First-principles data

When substitutional As on the Si site (As_Si) in gamma-Si3N4 (8a (0.12, 0.12, 0.12), allowed μi giving the lowest defect ΔHf) is calculated with r2SCAN with HSE06 band edges (remark: further charges may be stable), the ΔEf(q = +1) with the Fermi energy at the VBM is 0.54 eV, the ΔEf(q = -1) with the Fermi energy at the VBM is 8.95 eV, the ΔEf(q = -2) with the Fermi energy at the VBM is 13.77 eV and the ΔEf(q = -3) with the Fermi energy at the VBM is 19.26 eV.
When InGa3Sb4(210) surface (P-43m) (outermost layer a half-occupied layer of InGa, subsurface Sb) is calculated with r2SCAN+rVV10, the energy of occupied surface states above the valence band maximum is 0.22 eV and the directionally averaged tensile surface stress is 0.9 N/m.
When BaSnO2(100) surface (P21/c) (outermost layer Sn, subsurface O, from the bulk band edges) is calculated with r2SCAN meta-GGA, the electron affinity χ is 2.5 eV.
When Ba2SmReO6(111) surface (Fm-3m) (outermost layer a half-occupied layer of Sm, subsurface Ba) is calculated with r2SCAN meta-GGA (remark: 4f moments left out), the m_loc of the uppermost Re sites is 0.58 μ_B.
We ran r2SCAN meta-GGA on Y4AuAl12(110) surface (Im-3m) (outermost layer a half-occupied layer of Al, subsurface 2 Al and Y2Al2 and, on the other side, outermost layer a half-occupied layer of Al, subsurface Y2AuAl2) and found that its average surface formation energy is 1.30 J/m² and its mean tensile surface stress averaged over in-plane directions is 1.1 N/m.
When an As–Si defect pair (As_Ge–Si_Ge) in argutite (GeO2) is calculated with PBE0, the binding energy Eb (As_Ge^{•} + Si_Ge^{×} → (As_Ge-Si_Ge)^{•}, positive means attraction) is 0.02 eV and the binding energy Eb (As_Ge′ + Si_Ge^{×} → (As_Ge-Si_Ge)′, positive means attraction) is 0.22 eV.
We ran r2SCAN with HSE06 band edges on a Se vacancy (V_Se) in Mg2SeS (P3m1) (growth conditions giving the lowest defect formation energy) and found that its ΔEf(q = +2) with the Fermi energy at the VBM is -2.65 eV, its ΔEf(q = +1) with the Fermi energy at the VBM is -0.70 eV, its ΔEf(q = 0) with the Fermi energy at the VBM is 1.49 eV, its ΔEf(q = -1) with the Fermi energy at the VBM is 5.47 eV and its ΔEf(q = -2) with the Fermi energy at the VBM is 10.10 eV.
When substitutional Li on the Be site (Li_Be) in ZnBe2S3 (Fdd2) (on the 8a site, fractional coordinates 0, 0, 0.5) is calculated with r2SCAN with HSE06 band edges (remark: further charges may be stable), the unpaired-spin count for q = 0 is 1 and the unpaired-spin count for q = -1 is 0.00.
We ran r2SCAN meta-GGA on the (010) surface of Ag2NiRhF8 (P2/m) (ending in half a plane of NiF2 over Ag) and found that its work function φ is 6.5 eV.
When RuSbAs(011) surface (Pmn21) (outermost layer As, subsurface As and Ru, from the bulk band edges) is calculated with r2SCAN meta-GGA, the ionisation energy is 5.0 eV.
We ran r2SCAN meta-GGA on Sr2Bi2Ti2OF2 (I4/mmm) and found that its formation energy from the elements is -2.4 eV per atom.
We ran r2SCAN with HSE06 band edges on substitutional S on the C site (S_C) in zinc-blende SiC (growth conditions giving the lowest defect formation energy) (remark: further charges may be stable) and found that its ΔEf(q = +2) with the Fermi energy at the VBM is -0.79 eV and its ΔEf(q = +1) with the Fermi energy at the VBM is 1.22 eV.